We ran r2SCAN with spin–orbit coupling on tetragonal CaAg2O4 (space group I4_1/a) (remark: The undoped crystal's own electrons and holes change the coefficient by 10 μV/K or more up to 10¹⁸ per cm³ at 900 K, and the second set's often at heavier doping and lower temperature too. Those values hang on the gap, and on giving electrons and holes the same relaxation time. r2SCAN usually makes a gap too narrow. HSE06 gives these bands a gap of 2.48 eV) and found that its thermopower S (undoped, T = 900 K) is -452 μV K⁻¹.
We ran HSE06 with spin–orbit coupling on monoclinic Lu3BiO3 (space group C2/m) and found that its thermoelectric power of the undoped crystal along its least conducting principal axis at 300 K is 479 μV K⁻¹, its thermoelectric power of the undoped crystal along its least conducting principal axis at 600 K is 242 μV K⁻¹ and its thermoelectric power of the undoped crystal along its least conducting principal axis at 900 K is 118 μV K⁻¹.
When pyrite-type SiP2 (space group Pa-3) is calculated with r2SCAN with spin–orbit coupling (remark: The undoped crystal's own electrons and holes change the coefficient by 10 μV/K or more up to 10²¹ per cm³ at 300 K, up to 10²¹ at 600 K and up to 10²¹ at 900 K, and the second set's often at heavier doping and lower temperature too. Those values hang on the overlap, and on giving electrons and holes the same relaxation time. r2SCAN can close a real gap. HSE06 gives these bands no gap), the thermopower S (undoped, T = 300 K) is 8 μV K⁻¹, the thermopower S (undoped, T = 600 K) is 13 μV K⁻¹ and the thermopower S (undoped, T = 900 K) is 14 μV K⁻¹.
We ran r2SCAN with spin–orbit coupling on trigonal AgSbTeO6 (space group P-31c) (remark: The undoped crystal's own electrons and holes change the coefficient by 10 μV/K or more up to 10¹⁸ per cm³ at 600 K and up to 10²⁰ at 900 K, and the second set's often at heavier doping and lower temperature too. Those values, of which some even have their sign reversed, hang on the gap, and on giving electrons and holes the same relaxation time. r2SCAN usually makes a gap too narrow. HSE06 gives these bands a gap of 1.85 eV) and found that its thermopower S (undoped, T = 600 K) is -363 μV K⁻¹ and its thermopower S (undoped, T = 900 K) is -262 μV K⁻¹.